Simulation summary

Bi/Ta(100) (single adatom) was studied in r2SCAN+rVV10, where its distance to the nearest Ta atom (at the easiest hop's saddle) equals 2.85 Å, its height above the clean surface's outermost atom (at the easiest hop's saddle) equals 2.46 Å, its Bader charge (at the easiest hop's saddle) equals -0.70 e and its magnitude of its Hirshfeld spin moment (at the easiest hop's saddle) equals 0.00 μB.